Computed values

At the rev-vdW-DF2 level, monolayer HfSe2 on a polar monolayer of α-In2Se3-type Ga2Se3 (1×1 on 1×1 cells, the polar layer strained to fit, the polar layer's dipole towards HfSe2, which lies on its fourfold side) (remark: not checked against measurements; rough, as the gap is nearly or fully closed) shows an electrostatic potential difference (top vacuum minus bottom vacuum) of 0.818 V. At the rev-vdW-DF2 level, a HfS2/CuGaP2Se6 heterostructure (monolayer on polar monolayer) (√3×√3 on 1×1 cells, rotated by 30°, the polar layer strained to fit, the polar layer's dipole towards HfS2, which lies on its side with the Cu) (remark: not checked against measurements) shows an electrostatic potential difference (top vacuum minus bottom vacuum) of 0.154 V. At the DFT-PBEsol level, α-In2Se3-type monolayer GaInTe3 (Te-Ga-Te-In-Te, bottom to top) (the polar form is the one with its fourfold metal below, in the reversed form with its fourfold metal above, on the polar form's lattice) (remark: not checked against measurements) shows an electrostatic potential difference (top vacuum minus bottom vacuum) of 0.745 V.